Calculated properties

r2SCAN+rVV10 gives the copper chloride CuCl4 [P21/c, No. 14] (metal: Li, role: cathode, start: crystal) a mean voltage with Li down to 1.5 V of 3.60 V, a capacity for Li down to 1.5 V of 522 mAh/g and a change of volume with Li down to 1.5 V of 23 %. r2SCAN predicts that rutile CrO2 [P42/mnm] (metal: Li, role: cathode) has a mean voltage with Li down to 1.5 V of 3.15 V, a capacity for Li down to 1.5 V of 319 mAh/g and a change of volume with Li down to 1.5 V of 23 %.